DFT results

Rb2CeCl8 (C2/m, no. 12) / r²SCAN+rVV10 / mean Bader basin volume V_Bader of Rb 29.1 Å^3 / mean Bader basin volume V_Bader of Ce 17.7 Å^3 / mean Bader basin volume V_Bader of Cl 33.7 Å^3